Calculated properties

ωB97M-V/C-PCM//B3LYP-D4 with no outer waters predicts that the ligand substitution reaction [Co(H₂O)₆]³⁺ + C₃H₄N₂ → [Co(C₃H₄N₂)(H₂O)₅]³⁺ + H₂O in water (ligand, in any protonation state: imidazole) (remark: the same calculation in ωB97M-V/SMD missed its lab check; a ligand is largely a radical, so the oxidation state is only formal; a species may have a lower form) has a common logarithm of the equilibrium binding constant at 25 °C of 22.2. ωB97M-V/C-PCM//B3LYP-D4 with no outer waters predicts that the complex formation equilibrium [Ru(H₂O)₆]³⁺ + C₅H₇NO₄²⁻ ⇄ [Ru(C₅H₈NO₄)(OH)(H₂O)₃]⁺ + 2 H₂O in aqueous medium (ligand, in any protonation state: L-glutamate) (remark: the same calculation in ωB97M-V/SMD missed its lab check) has a common logarithm of the equilibrium binding constant at 25 °C of 57.6. r2SCAN-D4/SMD//B3LYP-D4 with no outer waters gives the aqueous equilibrium [Ga(H2O)6]³⁺ + Br⁻ ⇌ [GaBr(H2O)5]²⁺ + H2O (remark: the same calculation in ωB97M-V/SMD missed its lab check; the method's mean absolute error on like measurements is 8.8 log units) a common logarithm of the equilibrium binding constant at 25 °C of 8.5. PBE0-D3(BJ)/SMD//B3LYP-D4 with 12 explicit outer waters predicts that the aqueous equilibrium [Cr(H2O)6]³⁺ + C2H3N3 ⇌ [Cr(C2H3N3)(H2O)5]³⁺ + H2O (ligand, in any protonation state: 1,2,4-triazole) (remark: the same calculation in ωB97M-V/SMD missed its lab check; the method's mean absolute error on like measurements is 2.2 log units) has a common logarithm of the equilibrium binding constant at 25 °C of 3.7. ωB97M-V/SMD//B3LYP-D4 with no outer waters predicts that the aqueous equilibrium [Ag(CN)2]⁻ + CN⁻ ⇌ [Ag(CN)3]²⁻ (ligand, in any protonation state: cyanide) (remark: this method missed its lab check; the method's mean absolute error on like measurements is 8.1 log units) has a common logarithm of the equilibrium binding constant at 25 °C of 1.6 and a standard-state reaction Gibbs free energy (25 °C) of -9.0 kJ mol⁻¹. ωB97M-V/SMD//B3LYP-D4 with 12 explicit outer waters plus a DLPNO-CCSD(T) correction found without them predicts that the formation of [Al(C₂H₅NO₂)(OH)(H₂O)₄]²⁺ from [Al(H₂O)₆]³⁺ and C₂H₄NO₂⁻ in aqueous solution with release of H₂O (ligand, in any protonation state: glycinate) (remark: the same calculation in ωB97M-V/SMD missed its lab check; the method's mean absolute error on like measurements is 2.3 log units) has a common logarithm of the equilibrium binding constant at 25 °C of 6.3. PBE0-D3(BJ)/SMD//B3LYP-D4 with 12 explicit outer waters predicts that the reaction [Cu(H₂O)₆]²⁺ + C₆H₅N₃ ⇌ [Cu(C₆H₅N₃)(H₂O)₅]²⁺ + H₂O in aqueous solution (ligand, in any protonation state: benzotriazole) (remark: the same calculation in ωB97M-V/SMD missed its lab check; the method's mean absolute error on like measurements is 2.2 log units) has a common logarithm of the equilibrium binding constant at 25 °C of 2.1. ωB97M-V/SMD//B3LYP-D4 with no outer waters gives the aqueous-phase conversion of [V(H₂O)₆]³⁺ to [VCl(H₂O)₅]²⁺ by coordination of Cl⁻ and loss of H₂O (remark: this method missed its lab check; the method's mean absolute error on like measurements is 8.1 log units) a common logarithm of the equilibrium binding constant at 25 °C of 11.1 and a standard-state reaction Gibbs free energy (25 °C) of -63.2 kJ mol⁻¹. ωB97M-V/C-PCM//B3LYP-D4 with no outer waters predicts that the aqueous equilibrium [Cu(H2O)4]⁺ + SO4²⁻ ⇌ [Cu(SO4)(H2O)3]⁻ + H2O (ligand, in any protonation state: sulfate) (remark: the same calculation in ωB97M-V/SMD missed its lab check) has a common logarithm of the equilibrium binding constant at 25 °C of 10.1. DLPNO-CCSD(T)/CBS//B3LYP-D4 plus ωB97M-V/SMD solvation with no outer waters gives the reaction [Zn(H₂O)₆]²⁺ + C₃H₄N₂ ⇌ [Zn(C₃H₄N₂)(H₂O)₅]²⁺ + H₂O in aqueous solution (ligand, in any protonation state: imidazole) (remark: the same calculation in ωB97M-V/SMD missed its lab check; the method's mean absolute error on like measurements is 9.5 log units) a common logarithm of the equilibrium binding constant at 25 °C of 3.0. r2SCAN-D4/SMD//B3LYP-D4 with no outer waters gives the aqueous equilibrium [Cr(H2O)6]³⁺ + HPO4²⁻ ⇌ [Cr(HPO4)(H2O)5]⁺ + H2O (ligand, in any protonation state: phosphate) (remark: the same calculation in ωB97M-V/SMD missed its lab check; the method's mean absolute error on like measurements is 8.8 log units) a common logarithm of the equilibrium binding constant at 25 °C of 27.9. LC-ωPBE-D3(BJ)/SMD//B3LYP-D4 with no outer waters predicts that the substitution of H₂O in [Mn(H₂O)₆]²⁺ by F⁻ to give [MnF(H₂O)₅]⁺ in water (remark: the same calculation in ωB97M-V/SMD missed its lab check; the method's mean absolute error on like measurements is 8.8 log units) has a common logarithm of the equilibrium binding constant at 25 °C of 13.6. LC-ωPBE-D3(BJ)/SMD//B3LYP-D4 with no outer waters predicts that the complexation equilibrium Cu(H₂O)₄⁺ + CH₅N = Cu(CH₅N)(H₂O)₃⁺ + H₂O in aqueous medium (ligand, in any protonation state: methylamine) (remark: the same calculation in ωB97M-V/SMD missed its lab check; the method's mean absolute error on like measurements is 8.8 log units) has a common logarithm of the equilibrium binding constant at 25 °C of 7.2. PBE0-D3(BJ)/SMD//B3LYP-D4 with no outer waters gives the aqueous equilibrium [Ga(H2O)6]³⁺ + C4H5NO4²⁻ ⇌ [Ga(C4H5NO4)(H2O)3]⁺ + 3 H2O (ligand, in any protonation state: iminodiacetate) (remark: the same calculation in ωB97M-V/SMD missed its lab check; the method's mean absolute error on like measurements is 8.8 log units) a common logarithm of the equilibrium binding constant at 25 °C of 35.0. LC-ωPBE-D3(BJ)/SMD//B3LYP-D4 with no outer waters predicts that the aqueous equilibrium [Co(H2O)6]²⁺ + C3H3N2⁻ ⇌ [Co(C3H4N2)(OH)(H2O)4]⁺ + H2O (ligand, in any protonation state: pyrazole) (remark: the same calculation in ωB97M-V/SMD missed its lab check; the method's mean absolute error on like measurements is 8.8 log units) has a common logarithm of the equilibrium binding constant at 25 °C of 14.8. ωB97M-V/SMD//B3LYP-D4 with no outer waters predicts that the aqueous equilibrium [Ni(H2O)6]²⁺ + NO3⁻ ⇌ [Ni(NO3)(H2O)5]⁺ + H2O (ligand, in any protonation state: nitrate) (remark: this method missed its lab check; the method's mean absolute error on like measurements is 8.1 log units) has a common logarithm of the equilibrium binding constant at 25 °C of 3.1 and a standard-state reaction Gibbs free energy (25 °C) of -18.0 kJ mol⁻¹.